Simulation summary

TiMoC2 in #12 by r²SCAN -> total magnetic moment per atom 0.00 μ_B/atom
CaCoGa2Al4 in #123 by r²SCAN -> electrical resistivity of a square nanowire 8 nm wide at room temperature (r2SCAN) 24.2 μΩ·cm
AgCuB2Se4 in P2221 by HSE -> theoretical energy band gap 2.47 eV
Cr3Re2C4 in R3m by GGA-PBEsol -> bulk modulus K 381 GPa
TiCoB (20-21) in #189, no spin by r²SCAN -> surface energy γ 3.06 J/m²
Cd5P2I4 in Cm, (001) surface by r²SCAN+rVV10 (remark: may be polar) -> surface energy γ 0.39 J/m²
CsAgCdTeSe in #62 by HSE06+D3 -> total magnetic moment per atom 0.00 μ_B/atom
PbSe4 in #19 by HSE -> theoretical energy band gap 1.70 eV
CaLaPt (210) in #123 by r²SCAN -> surface energy γ 0.79 J/m²
TiCrRe2 in #225 by r²SCAN -> ratio of the second-largest to the largest principal plasma energy 1, total solar absorptance of a smooth, flat surface 34 %, T_vis (daylight, 10 nm thick film) 13 %, plasmonic quality factor −ε_1/ε_2 at 633 nm 0.01, reflectance at 633 nm 61 %, difference in reflectivity between polarization directions at a wavelength of 633 nm 0 points
Cs2LiCu5Se6 in #134 by r²SCAN, from the Fermi surface -> average Drude plasma frequency 2.05 eV
NaInSb4 in F222, (110) surface by r²SCAN+rVV10 (remark: perhaps lowered by a distortion) -> surface energy γ 0.48 J/m²
LuCo2Si2 in #139 by phonons alone in r²SCAN, at 300 K -> electron λ_mfp (300 K, r2SCAN) 13.5 nm
CrVO4-type InPO4 by an optimally tuned hybrid (PBE-based) -> optimally tuned short-range exact-exchange fraction 33.0 %, quadratic spread of the Wannier function used to tune the functional 0.88 Å²
ZnCoS2 in #160 by HSE -> theoretical E_g^dir 2.69 eV
LiMg2Cu3 in #194 by r²SCAN -> theoretical energy band gap 0.00 eV